| Compound | Space group | Case | Method | Carbon-13 contact hyperfine coupling [MHz] | Axial component b of the carbon-13 hyperfine tensor (A∥ = a + 2b) [MHz] | N↑ − N↓ in the atom's Voronoi cell [electrons] |
|---|---|---|---|---|---|---|
| cubic diamond (C) | - | substitutional Li impurity, charge -2, spin 1/2, about C3v symmetry, nucleus: C with 3 C at 1.49 Å and 1 Li at 1.86 Å, with the most spin | PBEsol on HSE06 geometries | 120 | 41.7 | 0.353 |
| 4H-SiC | P63mc | Be on Si's site next to P on C's site, 4H polytype, charge 0, spin 1/2, on the hexagonal site of Si and the quasi-cubic site of C, about C1 symmetry, nucleus: C with 1 Be at 1.81 Å and 3 Si at 1.85 to 1.86 Å, 3.0 Å from the atom with the most spin | DD-PBE0 on HSE06 geometries | 5.40 | 6.12 | 0.057 |